According to PET-MAD-S 1.6 (machine-learned potential), C15 TiCo2 (Fd-3m) (under biaxial strain of +3% in the (110) plane) (remark: without LO-TO splitting) has a maximum zone-center phonon frequency (no LO-TO splitting) of 376 cm-1.
At the HSE06 level, intermetallic MgLaNi2Zn2 (P-3m1) shows a lowest Γ-point phonon frequency excluding acoustic modes (imaginary reported as negative) of 70.36 cm-1.
At the HSE06 level, intermetallic Rh2PtAl (P4/mmm) shows a DOS within ~0.2 eV of EF of 0.474 states/eV per atom and a mean Fermi velocity ⟨vF⟩ of 6.563 10⁵ m/s.
At the HSE06 level, the gold iridium sulfide AuIrS2 (R-3m) (cell parameters taken from AgIrS2) shows a computed band gap Eg of 1.98 eV.
At the r2SCAN level, RbIrS2 (R3m) shows a mass density of 6.663 g/cm3, an average nearest-neighbor distance ⟨dNN⟩ of 2.615 Å, an a of 3.720 Å, a c of 21.32 Å and a mean Rb-site bond distance (CN = 16) of 3.607 Å.
At the r2SCAN level, PtCu2 (Fm-3m) (on the lattice of PtAl2) shows a DOS within ~0.2 eV of EF of 0.433 states/eV per atom and a mean Fermi velocity ⟨vF⟩ of 3.417 10⁵ m/s.
At the MACE-MPA-0 (machine-learned potential) level, Ga2Al2As3Sb (Cmm2) (+3% uniaxial strain along [010]) (remark: without LO-TO splitting) shows a maximum zone-center phonon frequency (no LO-TO splitting) of 317 cm-1.
According to r2SCAN, intermetallic CuAg (Pmmn) has a DOS within ~0.2 eV of EF of 0.302 states/eV per atom, a mean Fermi velocity ⟨vF⟩ of 10.85 10⁵ m/s, a Hill shear modulus of 29.21 GPa, an E_VRH of 81.30 GPa, a polycrystalline Poisson's ratio ν (Hill average) of 0.392 and an aggregate compressional wave velocity VP of 4.095 km s⁻¹.
According to PET-OMAD-S (machine-learned potential), TiSi3C4 (Amm2) has a V/N of 11.0 Å³ per atom.
According to PET-MAD-S 1.6 (machine-learned potential), the barium rhodium silicide BaRh6Si4 (P-6m2) (remark: without LO-TO splitting) has a maximum zone-center phonon frequency (no LO-TO splitting) of 354 cm-1.
At the PET-MAD-S 1.6 (machine-learned potential) level, intermetallic TiTaW2Mo4 (R-3m) (remark: without LO-TO splitting) shows a maximum zone-center phonon frequency (no LO-TO splitting) of 252 cm-1.
According to GFN1-xTB (tight binding), SbGa2Al3As6 (P3m1) has a V/N of 23.5 Å³ per atom.
At the PET-MAD-S 1.6 (machine-learned potential) level, CaSrBiAsO6 (R3) shows a bulk modulus of 135 GPa.
According to M05, the calcium indium oxide CaIn2O4 (Fd-3m) has a computed direct band gap of 4.574 eV. Measurements on CaIn2O4 (Pnma) find a band gap of 3.2 eV (powder, approximate, RuO2-loaded photocatalyst).
According to WC, PdTeSe (P3m1) has a DOS within ~0.2 eV of EF of 0.439 states/eV per atom and a mean Fermi velocity ⟨vF⟩ of 6.031 10⁵ m/s.
At the HSE06 level, Zr3N (P6322) shows a V/N of 18.1 Å³ per atom.